First-principles data

When Ta4Nb3C7 (tantalum niobium carbide) [R-3m] is calculated with PBEsol, the E_form is -0.67 eV per atom.
When Mg2Cd2S3Se [Pmmm] is calculated with SOGGA11, the VRH shear modulus G is 41.77 GPa, the Hill-averaged Young's modulus is 106.4 GPa, the polycrystalline Poisson's ratio ν (Hill average) is 0.273, the polycrystalline longitudinal sound velocity is 5.345 km s⁻¹, the transverse wave speed cT in a polycrystalline solid is 2.986 km s⁻¹ and the ΘD (elastic) is 365.4 K.
We ran HSE06 on a (0 1 0)-oriented surface of Br5 Cl1 La4 [C2/m] (4.0 Å thick) and found that its calculated direct gap Eg,dir is 0.731 eV.
When Be4CdTe5 [I-4m2] is calculated with PBEsol, the V/N is 24.2 Å3/atom.